Simulation summary

rev-vdW-DF2 predicts that side-chain bond scission in cyclo[C(C(C)(CH2))CCC(CH3)(O)CHCH]* to form cyclo[C(C(C)(CH))CCC(CH3)(O)CHCH]* and H* on Ru(10-11) (remark: not checked against measurements) has a reaction energy at infinite separation of the adsorbed species of 0.09 eV.
r2SCAN+rVV10 predicts that the etch step *MoOCl2 + *Cl → MoOCl3(g) (the Mo is an adatom, and takes Cl from the terrace) on (110) surface of molybdenum carrying 3.6 Cl per nm² on the terrace (A = 1.12 nm² per surface cell) (remark: not checked against measurements; the open-shell product is less sure) has a reaction energy to the separated products of 6.13 eV.
optB88-vdW//r2SCAN+rVV10 gives the reaction BuSH → SBu* + H* (by S-H scission, opening one of the surface's Si-O bonds; BuSH = butanethiol) on α-cristobalite SiO2(101) slab terminated with NH2 at 4.9 groups/nm² (slab cell with a surface area of 1.63 nm²) (remark: not checked against measurements; the slab has a lower form; the surface is metastable, as it has a lower form) a ΔEr for forming the adsorbed products from the non-interacting reactants of 1.10 eV.